Simulation summary

hydroxylated anatase TiO2(001) surface (4.7 terminal OH/nm²), adsorbed product of the step O-H* + O-Ti(C5H5)(NMe2)2* → (O)2Ti(C5H5)(NMe2)* + HNMe2 (earlier: TiCp(NMe2)3 binds at O-H and loses NMe2 as HNMe2), coverage = 0.78/nm2 by r2SCAN on r2SCAN+rVV10 geometries (remark: the real surface's full reconstruction is left out; the product may have lower forms) => vacuum-level shift upon adsorption (vs. the adsorbate-free surface) -0.63 eV
(101)-oriented α-cristobalite SiO2 with a single-silanol surface concentration of 4.9 × 10¹⁴ cm⁻², adsorbed product of the step O-SbCl2* + Te(SiMe3)2 → O-SbCl(Te(SiMe3))* + SiMe3Cl (earlier: SbCl3 binds at O-H and loses Cl as HCl), coverage = 0.61/nm2 by r2SCAN on r2SCAN+rVV10 geometries (remark: the product may have lower forms) => vacuum-level shift upon adsorption (vs. the adsorbate-free surface) -0.10 eV
AlN(10-10) fully covered with Al-NH2 and N-H groups (one NH2 per top Al, one H per top N), intact adsorbed TiCl4, coverage = 1.08/nm2 by r2SCAN on r2SCAN+rVV10 geometries => vacuum-level shift upon adsorption (vs. the adsorbate-free surface) 2.02 eV
hydroxyl-covered wurtzite-type ZnO(0001) bearing 5.6 bridge-bonded OH groups per square nanometer, reacted AlEt3 (split into C4H10Al (on O) and C2H5 (on Zn)), coverage = 0.92/nm2 by r2SCAN on r2SCAN+rVV10 geometries (remark: the slab has an unscreened polarization field; other products may be lower) => vacuum-level shift upon adsorption (vs. the adsorbate-free surface) 1.38 eV